low-cristobalite SiO₂(101) carrying 4.9 single (Q³) SiOH groups per 100 Å², reaction O-GaEt2* + H2 → O-GaHEt* + C2H6 (co-reactant's ligand exchange; following O-H* + GaEt3 → O-GaEt2* + C2H6; the grafted Ga is bonded to one O and one OH of the surface), cell area 1.63 nm² | HSE06-D3(BJ)//r2SCAN+rVV10 with a CCSD(T) cluster correction (remark: r2SCAN+rVV10 missed its lab check on barriers) | activation barrier (from the adsorbed state) 2.03 eV | transition-state energy (relative to the separated reactants) 1.95 eV | reverse barrier (from the adsorbed products) 2.61 eV | overall barrier (largest rise from any state to a later one, desorption included) 2.03 eV